DFT results

Calculations on the etch step *TiF2 + HCl(g) → *TiF2-Cl + H (on 1 O) (HCl splitting its H-Cl bond) on fluorinated rutile TiO2(110) (5.2 terminal F/nm², 5.2 bridging F/nm²) (site with one Ti initially coordinated to four O (1.86, 1.90, 1.90, 2.02 Å) and two F (1.97, 1.97 Å), 1.15 nm² surface cell) with ωB97M-V//r²SCAN+rVV10 (remark: not checked against measurements; sensitive to the slab's thickness; the surface is metastable, as it has a lower form) yield an energy of adsorption before the reaction step (negative if bound) of -0.21 eV.